PBEsol predicts that Al4PSb3 [Cm, monoclinic] has a calculated bandgap of 0.25 eV. PBEsol gives CoMg4Zn4 [P-6, hexagonal] a calculated bandgap of 0.00 eV. PBEsol gives the (100) surface of NpAs2 [P4/nmm] (3.9 Å film) a calculated bandgap of 0.00 eV. PBEsol gives In3Bi3Te5Se [Cm] a calculated bandgap of 0.00 eV.